Simulation summary

electron-impact ion-pair formation from gas-phase GeH2(AsH3) producing GeH2⁻ and AsH3⁺ / r2SCAN-D4//ωB97X-D3(BJ) (remark: not checked against measurements) / thermochemical onset at 0 K: 9.24 eV
amorphous indium gallium zinc oxide with an atomic ratio of In:Ga:Zn = 2:2:1, O atom (bonded to 2 Ga and 1 Zn; 3.83 Å from the defect) at interstitial H (charge +1; as a hydroxyl; nearest metals Ga at 2.5 Å, Zn at 2.6 Å, In at 2.8 Å, In at 2.8 Å and In at 3.0 Å) / r2SCAN meta-GGA (remark: not checked against measurements; a learned potential made the glass; without the cell's charged background, about 0.2 eV higher per unit of positive charge; with the core hole its sign may differ) / ΔE_B(O 1s, initial state) with respect to the pristine-film O average: 0.42 eV / O 1s binding energy shift in the initial-state approximation, relative to the same atom without the defect: 0.00 eV
aqueous Mo-O scission with HCl as the etching species (MoO2(OH)-OMoO2OH cluster for MoO3), 3 additional explicit water molecules, 1 M preassociated etchant, incoming ligand binds to the metal first / r2SCAN-D4/SMD//B3LYP-D4 (remark: this method missed its lab check; includes the metal's uptake of water; the metal may hold too few waters; forms with a further bridge, which can be much lower, were left out) / Gibbs energy change ΔG for forming the prereaction complex from the separated reactants at 25 °C: -7.9 kJ mol⁻¹ / G_rel of the 1st TS (forming Mo–Cl bond, 25 °C, zero at separated reactants): 12.0 kJ mol⁻¹ / Gibbs free energy at 25 °C of intermediate Int1 (after the metal binds a new ligand other than water, before bond cleavage) referenced to the infinitely separated reactants: -14.4 kJ mol⁻¹ / G_rel of the 2nd TS (H transfer, 25 °C, reference: reactants at infinite separation): 17.3 kJ mol⁻¹ / free energy of intermediate 2, with the bond unbroken and a new non-aqua ligand on the metal centre, relative to the isolated reactants at 25 °C: 23.3 kJ mol⁻¹ / Gibbs energy ΔG of the Mo–O bond-breaking transition state TS3 at 25 °C referenced to infinitely separated reactants: 66.1 kJ mol⁻¹
a-Al2O3 (7.2 OH/nm²), tetrakis(dimethylamido)molybdenum adsorbed on a full inhibitor layer of acetylacetone (enol) (bound by Hacac + OH* → C5H7O2* + H2O; 3.6 per nm²), less one molecule per cell,, A = 1.11 nm², P = 10 Pa / transition-state theory on HSE06-D3(BJ)//r2SCAN+rVV10 (remark: not checked against measurements; one patch of a glass that a learned potential made; the slab has a lower form; with estimated vibrations) / log10 of the equilibrium fractional coverage by the intact molecule at 250 °C, ignoring reactions: -8.0
free-standing (001) slab of antipolar orthorhombic (Pbca) Hf0.5Zr0.5O2 with 6 cation layers, indexed with a = 10.0 Å, b = 5.2 Å, c = 5.1 Å, alternating Hf/Zr planes, +1.5% in-plane biaxial strain, unpassivated / r2SCAN+rVV10 (remark: this method missed its lab check) / interlayer relaxation between cation layers 1 and 2 relative to the bulk (numbered from the surface, averaged over both faces): 0.2 % / interlayer relaxation between cation layers 2 and 3 relative to the bulk (numbered from the surface, averaged over both faces): 1.7 % / interlayer relaxation between cation layers 3 and 4 relative to the bulk (numbered from the surface, averaged over both faces): 0.7 %
(2×1) dimer reconstruction of silicon (100) bearing one chemisorbed hydrogen atom on each dimer atom, reaction Si-H* + GaEt3 → Si-GaEt2* + C2H6 (ligand exchange on a hydrogen-ended surface), lateral cell size 1.18 nm² / transition-state theory on HSE06-D3(BJ)//r2SCAN+rVV10 with a ωB97M-V cluster correction (remark: not checked against measurements) / base-10 log of the elementary-step rate constant, in s⁻¹, from the adsorbed initial state at 100 °C: -3.6 / base-10 log of the elementary-step rate constant, in s⁻¹, from the adsorbed initial state at 200 °C: -0.1 / base-10 log of the elementary-step rate constant, in s⁻¹, from the adsorbed initial state at 300 °C: 2.1 / base-10 log of the elementary-step rate constant, in s⁻¹, from the adsorbed initial state at 400 °C: 3.7
amorphous indium gallium zinc oxide with an atomic ratio of In:Ga:Zn = 4:2:3, Ga atom (neighbours O at 1.84, 1.86 and 1.89 Å; H at 1.52 Å; nearest metal In at 3.05 Å; 1.52 Å from the defect) at an O vacancy holding one H (charge -1; as H on metal; the missing O was bonded to 2 In and 2 Ga; nearest metals In at 1.5 Å, Zn at 1.7 Å, In at 2.3 Å, Ga at 2.8 Å and Ga at 3.7 Å) / LAK on r2SCAN geometries (remark: such values missed their lab check; a learned potential made the glass; metals trap two of the electrons, and in HSE06 such forms are almost never as stable as charge +1) / ⁷¹Ga C_Q: -25.9 MHz / asymmetry parameter of the nuclear quadrupole interaction: 0.37
oxygen vacancy (V_O) in amorphous indium gallium zinc oxide with In:Ga:Zn = 3:2:1, sample-averaged, E_F = CBM, ½O2 reference / HSE06 (relaxed in HSE06) (remark: a learned potential made the glass; not checked against measurements) / combined formation (lowest) and long-range migration energy, E_f + E_b, in the +2 charge state: 3.39 eV
HfO2 on (001) Si with a nitrided SiO2 IL, O atom (bonded to 2 Si at 1.64 to 1.69 Å with an angle of 144°; 3.4 Å from the defect's centre; 1.2 Å into the amorphous SiO2 from the Si/SiO2 interface at the channel's lower face) at a Si dangling bond (backed by three Si) (charge 0; spin moment 1 μB; 0.5 Å into the Si from the Si/SiO2 interface at the channel's lower face) in a stack / HSE06 ΔSCF (remark: atoms' shifts narrowly missed their lab check; one small model of the interface; the mean of any spin-split line) / O 1s binding energy shift with respect to the average peak position within the amorphous SiO2 on top of the channel without the defect: -0.22 eV
gaseous Ga(SiH3), name: (silyl)gallium / r2SCAN-D4//ωB97X-D3(BJ) (remark: not checked against measurements) / IP_vert: 7.63 eV / AIE: 7.34 eV / EA (vertical): 0.72 eV / adiabatic electron affinity: 0.81 eV / anion VDE: 0.84 eV
carborundum (P63mc), Cu occupying an interstitial site at a (6,2) double Shockley fault lying in the (0001) plane, 4H host, Zhdanov sequence running toward the Si-terminated surface, +1 charge state, energy zero at its ground-state bulk site on the polar SF's lower-energy side / r2SCAN (VASP) (remark: not checked against measurements; uncertain by about 0.01 eV from the potential step across the fault) / site energy at 4.7 Å from the fault center toward the anion face, next to 4 C: 0.009 eV / site energy at 4.7 Å from the fault center toward the cation face, next to 4 Si and 6 C: 1.831 eV / site energy at 12.2 Å from the fault center toward the anion face, next to 3 C: 0.320 eV / relative defect energy ΔE at a site neighbouring 3 C, 12.9 Å from the fault mid-plane on the cation-face side: 0.578 eV / site energy at 14.8 Å from the fault center toward the cation face, next to 4 Si and 6 C: 1.870 eV
an isolated pair of neutral Se and Cs atoms, lowest electronic state found, head-on collision, by centre-of-mass energy / scalar-relativistic LDA (remark: not checked against measurements) / minimum internuclear distance at a collision energy of 1000 eV: 0.681 Å / minimum internuclear distance at a collision energy of 3000 eV: 0.4786 Å
amorphous indium gallium zinc oxide with an atomic ratio of In:Ga:Zn = 1:3:2, In atom (neighbours O at 2.03, 2.16, 2.28 and 2.40 Å; nearest metal Ga at 3.04 Å; 1.73 Å from the defect) with the most spin in its sphere at an O vacancy holding one H (charge 0; as H on metal; the missing O was bonded to 2 In and 1 Ga; nearest metals In at 1.7 Å, In at 2.0 Å, Ga at 2.2 Å, Zn at 3.4 Å and Zn at 3.5 Å) / r2SCAN meta-GGA (remark: a learned potential made the glass; this form is never the stable one in HSE06) / integrated s spin density within the atom's PAW sphere: 0.147 electrons / p-electron spin moment of the atom within its PAW sphere: 0.088 electrons / local d spin magnetization in the PAW sphere: 0.002 electrons
electron-impact cracking of ReO2F2 gas to ReO2F⁺ + F + 2e⁻ / r2SCAN-D4//ωB97X-D3(BJ) (remark: not checked against measurements) / thermochemical onset at 0 K: 14.46 eV
Si–O bond scission in Si(CH3)3-OSiH3, a molecular model of low-k organosilicate glass, via acidic hydrolysis with H3O⁺ in water, 3 additional explicit water molecules, 1 M etchant, direct pathway without adduct formation / DLPNO-CCSD(T)/CBS//B3LYP-D4 plus ωB97M-V/SMD solvation (remark: this method missed its lab check; the change with temperature is unreliable; probably too high, as the hydronium must stay beside the bond) / common logarithm of the transition-state theory (TST) rate per bond per second in 1 molar etchant at 80 °C: -3.2 / common logarithm of the transition-state theory (TST) rate per bond per second in 1 molar etchant at 160 °C: -1.6
Nd-substituted Pbca Hf0.5Zr0.5O2 (antipolar orthorhombic), Nd/(all cations) = 12.5%, compensating O vacancy site fraction = 3.12%, relaxed lattice parameters and positions (zero stress), one Hf14Zr14Nd4O62 SQS, no configurational averaging / DFT (PBEsol) (remark: not checked against measurements) / min(a_pc, b_pc, c_pc): 5.082 Å / intermediate pseudocubic lattice constant: 5.142 Å / longest edge of the pseudocubic cell: 5.270 Å
gaseous Mg(OMe)2⁻, doublet, anion of: dimethoxomagnesium / ωB97X-D3(BJ) / shortest centre–ligand Mg–O bond distance: 1.870 Å / longest Mg–O distance from the central atom to a ligand: 1.877 Å / bond angle ∠(O–Mg–O): 119 °
amorphous InZnO_x (In/Zn = 1/1), O atom (bonded to 1 In and 3 Zn; 3.24 Å from the defect) at interstitial H (charge -1; as a hydroxyl; nearest metals In at 2.7 Å, In at 2.7 Å, In at 2.9 Å, In at 3.1 Å and Zn at 3.1 Å) / HSE06 on r2SCAN geometries (remark: such values missed their lab check; a learned potential made the glass; it may ionize in a larger cell; metals trap two of the electrons, and in HSE06 such forms are almost never as stable as charge +1; includes a lasting rearrangement of the glass) / ¹⁷O C_Q: 1.71 MHz
bare Ru(0001) substrate, ordered monolayer of the alcohol C18H38O (R-OH → RO* + ½ H2, R = octadecyl), 4.54 × 10¹⁴ molecules/cm², 2 per cell / optB88-vdW on rev-vdW-DF2 geometries (remark: this kind of calculation missed its lab check; such changes were mostly too negative; noisy by about 0.05 eV) / ΔΦ: -1.80 eV
dissociative electron capture by gaseous SiI2 to give SiI + I⁻ / B2GP-PLYP-D3(BJ)//ωB97X-D3(BJ) (remark: not checked against measurements) / thermochemical onset at 0 K: -0.08 eV
CCH2CH2CCCH2CHC* dissociation into CCH2CH2C* and CCH2CHC* on O-precovered Ir(211) (3.7 O/nm²), lateral cell area: 1.09 nm² / rev-vdW-DF2 / r‡(C–C), breaking bond: 1.86 Å / magnitude of the imaginary vibrational wavenumber at the saddle point, slab kept rigid: 293 1/cm / total net Bader charge of the adsorbed species in the TS geometry: -0.75 e / zero-point energy correction to the forward activation energy: -0.05 eV
a-Si3N4 with an areal density of 4.3 per nm² for NH2 and 4.3 per nm² for NH, reaction N-H* + Hf(OiPr)4 → N-Hf(OiPr)3* + iPrOH (Hf(OiPr)4 = tetraisopropoxohafnium), A = 2.33 nm², P = 10 Pa / transition-state theory on r2SCAN+rVV10 (remark: this method missed its lab check on sticking probabilities; its edge-sharing tetrahedra may be unusually reactive; one patch of a glass that a learned potential made; the slab has a lower form) / Arrhenius activation energy referenced to the adsorbed state at 250 °C: 0.78 eV / log10 of the frequency factor for reaction of the adsorbed molecule in s⁻¹ at 250 °C: 13.4 / log10(k/s⁻¹) from the adsorbed state at 250 °C: 5.8 / log10 of the backward rate constant (s⁻¹) at 250 °C: 12.6 / log10 of the reactive sticking coefficient at 250 °C: 0.0
YAG (Y3Al5O12) (Ia-3d), Zr on Y's site / DD-RSH-CAM (remark: the carriers may be the host's own; a charge may not be stable; this method missed its lab check) / minimum stable charge state: -1 e
amorphous InGaZnO4 (cooled at 3 K/ps), O atom (bonded to 1 In, 1 Ga and 1 Zn; to 1 In, 1 Ga and 2 Zn without the defect; 3.78 Å from the defect) at interstitial H (charge +1; as a hydroxyl; nearest metals Zn at 2.4 Å, Zn at 2.5 Å, In at 2.7 Å, Ga at 2.7 Å and Zn at 2.8 Å) / r2SCAN meta-GGA (remark: not checked against measurements; a learned potential made the glass; includes a lasting rearrangement of the glass; without the cell's charged background, about 0.2 eV higher per unit of positive charge; with the core hole its sign may differ) / ΔE_B(O 1s, initial state) with respect to the pristine-film O average: -0.69 eV / O 1s binding energy shift in the initial-state approximation, relative to the same atom without the defect: -0.61 eV